{"formula": "Y-doped rutile TiO2 with 2 Y replacing Ti and 1 O vacancy per 8 formula units", "case": "film orientation: (110), in-plane lattice: clamped to IrO2, space group: P1, configuration: lowest in energy found", "xc": "DFT (LDA)", "remark": "not checked against measurements; the rutile cell may be better seen as another phase, as it has trigonal-prismatic sites; the rutile cell is partly reconstructed; for one orientation of the dopants", "strain energy E_strain relative to the zero-stress cell [meV per formula unit]": 44.2, "average in-plane stress σ_avg (> 0 for tension) [GPa]": -1.1}
{"formula": "perovskite-phase PbTiO3", "case": "(111) thin film, +2% in-plane biaxial strain, Cm symmetry", "xc": "DFT-PBEsol", "remark": "not checked against measurements", "strain energy E_strain relative to the zero-stress cell [meV per formula unit]": 106.7, "average in-plane stress σ_avg (> 0 for tension) [GPa]": 6.4}
{"formula": "perovskite KTaO3", "case": "(111) film at +2% biaxial strain, space group Cm", "xc": "DFT (LDA)", "remark": "not checked against measurements", "strain energy E_strain relative to the zero-stress cell [meV per formula unit]": 56.3, "average in-plane stress σ_avg (> 0 for tension) [GPa]": 7.2}